{"compound": "reaction MoH2(EtCp)2* → MoH2(cyclo[C(CH2CH2)CHCHCHCH])(EtCp)* + H* on Mo(110) precovered with 1.7 (EtCp) per nm²", "system": "simulation cell of 1.75 nm² in the surface plane", "method": "RPBE//rev-vdW-DF2", "energy of the transition state relative to the gas-phase reactant [eV]": 1.23, "energy of the transition state less that on the clean surface, both relative to the gas [eV]": 2.39}